1. V4W4Sn in Imm2: r2SCAN maximum first-shell bond length around tin 3.271 angstrom
2. UCo2Ni2Sn in Imm2: PBEsol maximum first-shell bond length around tin 2.998 angstrom
3. NbSn2PtTe7Se in Pm, under uniaxial strain of -1.5% in the [001] direction: PBEsol maximum first-shell bond length around tin 3.063 angstrom, mean lateral strain ε_lat 0.643 %
4. Sn4Ge2Se3Te3 in P2/m, +1% biaxial strain parallel to (001): r2SCAN maximum first-shell bond length around tin 3.176 angstrom, ε⊥ (normal to the (001) plane) -0.903 %
5. HfZrSn2S8 in C2/m, +2.4% biaxial strain in the (001) plane: r2SCAN maximum first-shell bond length around tin 2.636 angstrom, ε⊥ (normal to the (001) plane) -1.046 %
6. Sn2Te3 in P1, +0.5% biaxial strain parallel to (001): HSE06 maximum first-shell bond length around tin 3.801 angstrom, ε⊥ (normal to the (001) plane) -0.182 %
7. SrSn3Ti4O12 in Amm2, under uniaxial strain of -0.5% in the [010] direction: r2SCAN maximum first-shell bond length around tin 2.353 angstrom, mean lateral strain ε_lat 0.292 %
8. Pd8Sn2Bi in C2/m, under uniaxial strain of +1.6% in the [100] direction: r2SCAN maximum first-shell bond length around tin 2.765 angstrom, mean lateral strain ε_lat -0.580 %
9. Ca3SnF2 in Cmcm, at 1.5 GPa: HSE06 maximum first-shell bond length around tin 3.477 angstrom, relative change in volume ΔV/V0 -3.183 %
10. CsRb3Cu2Sn2 in Pm, -0.5% biaxial strain parallel to (010): PBEsol maximum first-shell bond length around tin 2.497 angstrom, ε⊥ (normal to the (010) plane) 0.263 %
11. CuCo2Sn2 in Pmma, -0.8% biaxial strain parallel to (100): PBEsol maximum first-shell bond length around tin 2.766 angstrom, ε⊥ (normal to the (100) plane) 0.578 %
12. Ni2AgSn in Ama2, at 2 GPa: r2SCAN maximum first-shell bond length around tin 2.860 angstrom, relative change in volume ΔV/V0 -1.338 %
13. Sn2PtS6 in C2/m, -0.5% biaxial strain in the (001) plane: HSE06+D3 maximum first-shell bond length around tin 2.560 angstrom, ε⊥ (normal to the (001) plane) 0.377 %
14. Cu2HgSnS2Se2 in P1, at 2 GPa: r2SCAN maximum first-shell bond length around tin 2.570 angstrom, relative change in volume ΔV/V0 -2.877 %
15. Hf2SnO in Fdd2, at 4 GPa: r2SCAN maximum first-shell bond length around tin 3.297 angstrom, relative change in volume ΔV/V0 -2.769 %
16. Sn3PbO8 in Pm, -1% biaxial strain in the (001) plane: r2SCAN maximum first-shell bond length around tin 2.421 angstrom, ε⊥ (normal to the (001) plane) 1.760 %
17. Pb3SnS4 in Pmm2: rev-vdW-DF2 maximum first-shell bond length around tin 3.238 angstrom
18. Sn7S2Se2Te3 in C2/m, +3% uniaxial strain along [100]: PBEsol maximum first-shell bond length around tin 3.386 angstrom, mean lateral strain ε_lat -0.457 %
19. ordered SnSe0.5Te0.5 in Pmn21, under uniaxial strain of +2.4% in the [100] direction: r2SCAN+rVV10 maximum first-shell bond length around tin 2.976 angstrom, mean lateral strain ε_lat -0.936 %
20. Sn2PtSe6 in C2/m, -1% biaxial strain in the (001) plane: r2SCAN+rVV10 maximum first-shell bond length around tin 2.718 angstrom, ε⊥ (normal to the (001) plane) 0.919 %
21. Mo2NbSnS8 in Amm2, under uniaxial strain of -0.8% in the [001] direction: r2SCAN+D3(BJ) maximum first-shell bond length around tin 2.584 angstrom, mean lateral strain ε_lat 0.231 %
22. CuSn2Te3 in Immm, under uniaxial strain of +1.2% in the [100] direction: r2SCAN maximum first-shell bond length around tin 3.131 angstrom, mean lateral strain ε_lat -0.386 %
23. Au3AgSn3 in Cm, +1% biaxial strain parallel to (100): r2SCAN (remark: doubtful) maximum first-shell bond length around tin 3.256 angstrom
24. HfSn2S2Se4 in Cm, under uniaxial strain of +0.8% in the [010] direction: HSE06+D3 maximum first-shell bond length around tin 2.733 angstrom, mean lateral strain ε_lat -0.206 %